DFT results

RPBE run on Al3Ti (I4/mmm), interstitial C next to a vacancy of Al, vacancy on the 4d Al site, D022 structure (remark: not checked against measurements) finished: defect formation energy relative to the lowest-energy C site at the Al-rich limit where a native defect becomes spontaneous = 2.19 eV, defect formation energy relative to the lowest-energy C site at the Ti-rich limit where a native defect becomes spontaneous = 1.59 eV, E_f − E_f,min for C sites at mid-range chemical potentials = 1.89 eV
RPBE run on RhSi (#198), Cᵢ–Va_Rh pair, in a hole beside the vacant site (remark: not checked against measurements) finished: defect formation energy relative to the lowest-energy C site at the Rh-rich limit where a native defect becomes spontaneous = 2.32 eV, defect formation energy relative to the lowest-energy C site at the Si-rich limit where a native defect becomes spontaneous = 0.00 eV, E_f − E_f,min for C sites at mid-range chemical potentials = 0.58 eV
RPBE run on PtAl₂ (#225), off-center C on the Al site (remark: not checked against measurements; a lower pair with a displaced host atom isn't counted; only metastable, as the same atoms are lower as a pair) finished: defect formation energy relative to the lowest-energy C site at the Pt-rich limit where a native defect becomes spontaneous = 1.77 eV
RPBE run on VSi₂ (#180), C_Si defect (remark: not checked against measurements) finished: defect formation energy relative to the lowest-energy C site at the Si-rich limit where a native defect becomes spontaneous = 2.05 eV
RPBE run on Al₂Ti (#65), Cᵢ–Va_Al pair, vacancy on the 2d Al site, in a hole beside the vacant site, with the a axis shorter than b (remark: not checked against measurements; probably only metastable against splitting into two defects) finished: defect formation energy relative to the lowest-energy C site at the Al-rich limit where a native defect becomes spontaneous = 2.15 eV, defect formation energy relative to the lowest-energy C site at the Ti-rich limit where a native defect becomes spontaneous = 1.45 eV, E_f − E_f,min for C sites at mid-range chemical potentials = 1.80 eV
RPBE run on HfAl (#63), Cᵢ–Va_Hf pair (remark: not checked against measurements; a lower pair with a displaced host atom isn't counted; only metastable, as the same atoms are lower as a pair) finished: defect formation energy relative to the lowest-energy C site at the Hf-rich limit where a native defect becomes spontaneous = 3.54 eV, defect formation energy relative to the lowest-energy C site at the Al-rich limit where a native defect becomes spontaneous = 2.36 eV, E_f − E_f,min for C sites at mid-range chemical potentials = 2.95 eV
GGA-PBEsol run on Al8Mo3 (C2/m), interstitial C next to a vacancy of Al, vacancy on the 4i Al site whose nearest neighbor is Al at 2.65 Å, cell with β = 101° (remark: not checked against measurements) finished: defect formation energy relative to the lowest-energy C site at the Al-rich limit where a native defect becomes spontaneous = 2.21 eV, defect formation energy relative to the lowest-energy C site at the Mo-rich limit where a native defect becomes spontaneous = 1.30 eV, E_f − E_f,min for C sites at mid-range chemical potentials = 1.75 eV